Calculated properties

Within DD-PBE0 on HSE06 geometries, a complex of Cu on the Zn site and H at an interstitial site (Cu_{Zn}–H_{i}) in zincite (zinc monoxide) (charge +1, spin 1/2, about Cs symmetry, nucleus: Cu with 3 O at 1.84 to 1.90 Å and 1 H at 1.99 Å, part of the defect and with the most spin) (remark: not checked against measurements; rough, as it's sensitive to the k-mesh) is found to have a copper-63 quadrupolar coupling constant of 29.5 MHz. Within HSE06 hybrid DFT, Cu on the Al site (Cu_{Al}) in alpha-aluminum(III) oxide in #167 (charge -1, spin 1/2, about C1 symmetry, nucleus: Cu with 6 O at 1.92 to 2.16 Å, part of the defect and with the most spin) (remark: not checked against measurements) is found to have a copper-63 quadrupolar coupling constant of -155 MHz and a quadrupole asymmetry parameter of 0.11. Cu on the Hf site (Cu_{Hf}) in hafnium zirconate in #7 (polar orthorhombic phase, Hf and Zr in alternate (001) planes, charge -1, spin 1, about C1 symmetry, nucleus: Cu with 5 O at 1.93 to 2.09 Å, part of the defect and with the most spin) was studied in PBEsol on HSE06 geometries (remark: not checked against measurements), where its copper-63 quadrupolar coupling constant equals -13.2 MHz. Cu on the Si site (Cu_{Si}) in alpha-quartz silicon(IV) oxide in #154 (charge -1, spin 1, about C2 symmetry, nucleus: Cu with 4 O at 1.81 to 1.82 Å, part of the defect and with the most spin) was studied in DD-PBE0 on HSE06 geometries (remark: not checked against measurements), where its copper-63 quadrupolar coupling constant equals -65.0 MHz. Cu on Ga's site in beta-Ga2O3 in C2/m (charge 0, spin 1, on the Ga site with 6 O at a mean 2.00 Å, about Cs symmetry, nucleus: Cu with 6 O at 1.94 to 2.05 Å, part of the defect and with the most spin) was studied in r2SCAN on HSE06 geometries (remark: not checked against measurements), where its copper-63 quadrupolar coupling constant equals 5.59 MHz. Cu on the Zr site (Cu_{Zr}) in m-zirconium(IV) oxide (charge +2, spin 3/2, about C1 symmetry, nucleus: Cu with 4 O at 1.80 to 1.84 Å, part of the defect, 1.84 Å from the atom with the most spin) was studied in HSE06 hybrid DFT (remark: not checked against measurements; a lower, rearranged state exists; the ground state is unsure), where its copper-63 quadrupolar coupling constant equals 96.0 MHz and its quadrupole asymmetry parameter equals 0.20.